Computed values

Compound & Space group & System & Functional & Theoretical band gap Eg [eV] \\
\hline
SnSi₂ (1 0 0) & C2/m & hydrogen-terminated film, 12.3 Å thick & revPBE & 0.6 \\
HfVS4 & C2/m & sheet, 2 layers & DFT-PBE & 0.0 \\
CuSnO₂ & P4mm & two-dimensional structure, 4 ML & LDA+U & 0.0 \\
Ta₃CN₂ (0 1 0) & Ama2 & 13.5 Å slab & DFT-PBE & 0.0 \\